1. Ge2SnSi3N8 (space group Pm, #6): PBEsol excess enthalpy over a mechanical mixture of Pm GeSi2N4 and Pm GeSn2N4 89.42 meV per atom